Computed values

perovskite lanthanum lutetium oxide, spin-unpolarized; r2SCAN meta-GGA; formation energy from the elements -3.78 eV/atom
Ni2SeI [Pmmn]; r2SCAN+rVV10; formation energy from the elements -0.15 eV/atom